Calculated properties

GaN2Y in No. 115, biaxial ε∥ = +0.75%, (110) plane by PBEsol → out-of-plane strain normal to (110) -1.108 %
D022 tantalum trialuminide, biaxial ε∥ = -2.4%, (110) plane by PBEsol → out-of-plane strain normal to (110) 0.807 %